HSE06 predicts that Sr<sub>5</sub>Ca in P4/mmm has a DOS near E<sub>F</sub> (about ±0.2 eV) of 1.189 states/eV per atom.
PET-OMat-S (machine-learned potential) predicts that HfZr<sub>2</sub>Fe<sub>4</sub>Co<sub>5</sub> in P1 has a B<sub>0</sub> of 126 GPa.
r2SCAN predicts that the point defect v<sub>C</sub><sup>×</sup> in Ti<sub>3</sub>HfCN<sub>3</sub> in Amm2 (32 atoms/cell) has a DOS near E<sub>F</sub> (about ±0.4 eV) of 0.379 states/eV per atom.
HSE03 gives the (110) VPd<sub>2</sub>Zn surface in P4/mmm (3.9 Å slab) a calculated band-gap energy of 0.0 eV.
PET-MAD-S 1.6 (machine-learned potential) predicts that MgBePb<sub>2</sub>As<sub>4</sub> in I-4 has a B<sub>0</sub> of 53 GPa.
MACE-MPA-0 (machine-learned potential) gives the (10-11) Rh<sub>4</sub>Co surface in R-3m (6.9 Å slab) a surface energy γ of 2.2 J/m^2.
LDA predicts that the (001) surface of In4GeS3 in Pmmn (8.5 Å film) has an E<sub>vac</sub> − E<sub>F</sub> of 4.6 eV.
r2SCAN predicts that the point defect Ga<sub>Ni</sub><sup>×</sup> (site 2 of 5) in CrNi<sub>14</sub>Ga in P4/mmm (supercell size: 32 atoms, reference: pure elements) has a formation energy E<sub>f</sub> of -1.2 eV.
HSE06 gives a (110) film of Ti<sub>3</sub>W<sub>2</sub>Zn (thickness t ≈ 9 Å) a DOS near E<sub>F</sub> (about ±0.2 eV) of 0.850 states/eV per atom.
r2SCAN predicts that the (100) Pt<sub>7</sub>Ni<sub>4</sub> surface in P-1 (13.6 Å slab) has a magnetic moment per atom of 0.6 μB per atom.
HSE06 predicts that MgZn<sub>3</sub>S<sub>2</sub>Te<sub>2</sub> in Pm has a calculated band-gap energy of 1.7 eV.
PBEsol predicts that Ta<sub>9</sub>Mo in C2/m has a V/N of 17 Å3/atom.
r2SCAN+SOC gives ScInSe<sub>2</sub> in R3m a calculated band-gap energy of 0.2 eV.
r2SCAN gives LuScTa<sub>2</sub>O<sub>8</sub> in C2 a lattice parameter a of 6.850 Å, a unit-cell edge length b of 10.72 Å and a cell parameter along the c axis of 4.993 Å.
r2SCAN predicts that a neutral S vacancy (next to 4 Cd) in Cd2Zn2S3Se in R3m (32-atom cell) has a calculated maximum gap around the Fermi energy of 1.545 eV and a calculated electronic gap between occupied and empty levels of 1.545 eV.
r2SCAN+rVV10 gives the point defect Zn<sub>Pt</sub> (site 1 of 4) in CoPt<sub>4</sub>Ni<sub>3</sub>Si<sub>8</sub> in Pm (substituted fraction x = 1/8) a DOS near E<sub>F</sub> (about ±0.4 eV) of 0.266 states/eV per atom.